Simulation summary

antipolar orthorhombic (Pbca) HfO2 with Sc on 6.25% of the cation sites and compensating vacancies on 1.56% of the O sites, clamped to the polar phase's (001) plane at 0% biaxial strain, in its own lowest orientation, one quasi-random Hf30Sc2O63 cell by DFT-LDA (remark: not checked against measurements) → calculated bandgap (counting any defect levels) 3.53 eV
Al2SbAs in P-4m2, interstitial Ti, an ordered alloy by r²SCAN+rVV10 → shortest Ti–Al bond length, q = +2 2.76 angstrom, shortest Ti–Al bond length, q = +1 2.74 angstrom